Calculated properties

1. AgBa2CuSb2 in P-6m2, superlattice with 1/1 periodicity: PBEsol+D3(BJ) volume 28.1 Å³/atom
2. CaIMgSb, freestanding sheet: r2SCAN+D3(BJ) ionization potential 5.44 eV
3. ordered Mo0.5W0.5N in P-6m2, superlattice with 4/4 periodicity: MGGAC density of states within about 0.4 eV of the Fermi level 0.565 states/eV per atom
4. ordered Ta3Al0.5Ga0.5 in Amm2, superlattice with 1/1 periodicity: optB86b-vdW density of states within about 0.4 eV of the Fermi level 0.600 states/eV per atom
5. SrEu2Bi2 in P-3m1: hybrid DFT (HSE06) largest spin moment on one atom 6.734 μB
6. Ca2GeN2Rh2Si in P21/m, superlattice with 2/2 periodicity: DFT (r2SCAN) volume 16.1 Å³/atom
7. Ca2Cu2LaScSe6 in P-1, superlattice with 2/2 periodicity: DFT (r2SCAN) (remark: doubtful) hole mass (harmonic mean over directions) 0.906 m_e
8. MnFe in Pm-3m: PBEsol+DMFT calculated band gap 0.00 eV
9. CHf2N2Zr2 in I-4m2, superlattice with 1/1 periodicity: DFT (r2SCAN) density of states within about 0.4 eV of the Fermi level 0.502 states/eV per atom
10. SSe2TeZr8 in Cm, superlattice with 1/1 periodicity: DFT (LDA) density of states within about 0.4 eV of the Fermi level 0.599 states/eV per atom
11. orthorhombic HgO: sX-LDA median energy of the optical transitions 6.539 eV
12. O4SiW in I41md: rSCAN (remark: doubtful: it includes the strain energy of another functional's geometry) formation energy -2.31 eV/atom
13. LiCoIrSi in F-43m, 1 + 1 superlattice: DFT (LDA) formation energy -0.63 eV/atom
14. GeO4Ti in I41/a: DFT-PBEsol onset of strong absorption (10 per μm) 2.774 eV, reflectance at 589 nm 23.06 %, refractive index at 589 nm 2.848, extinction coefficient at 589 nm 0.000, refractive index at 193 nm 2.229, extinction coefficient at 193 nm 1.701
15. NiTe, freestanding sheet: N12-SX work function 4.84 eV
16. ordered Ta0.5Nb0.5Co2 in F-43m, superlattice with 1/1 periodicity: SevenNet-0 (machine-learned potential) shear modulus (Hill average) 54.95 GPa, Young's modulus (Hill average) 151.5 GPa, highest zone-centre vibration of the computed cell 303.7 cm⁻¹, Poisson's ratio (Hill average) 0.378, longitudinal speed of sound in a polycrystal 5.042 km/s, transverse speed of sound in a polycrystal 2.230 km/s